[DFT-r2SCAN] orthorhombic CuHf2BaP4 (space group Cmcm, #63): (ρλ)_max (worst transport axis) = 61.4 ×10⁻¹⁶ Ω m²